Simulation summary

Formula; System; Functional; Remark; Zn IAO charge (ground state) [e]
a-HfO2-coated a-InGa3Zn2O8; "Zn atom (bonded to 5 O at 1.96 to 2.20 Å; 2.7 Å into the amorphous InGa3Zn2O8 from the interface) in a stack"; HSE06 hybrid DFT; one small model of the interface; 1.54
a-Al2O3-coated a-InGaZnO4; "Zn atom (bonded to 4 O at 1.91 to 2.21 Å; 3.9 Å from the defect's centre; 1.8 Å into the amorphous InGaZnO4 from the interface) at an O vacancy with added 2 H (charge +4; 1.8 Å into the amorphous InGaZnO4 from the interface) in a stack"; HSE06 hybrid DFT; "one small model of the interface; includes a wider rearrangement of the stack; atoms move off their sites; the passivant doesn't stay bonded at the defect; the defect has rebonded away from its first site"; 1.53